Calculated properties

compound, symmetry, functional, electronic contribution to the dielectric constant, frequency of the lowest-lying optical mode [cm-1], maximum zone-center phonon frequency with LO-TO splitting [cm-1], maximum refractive index n over all polarization directions, largest principal Born effective charge of V [e]
WVCsO6, Cm, r2SCAN, 3.64, 43, 1015, 1.99, 5.24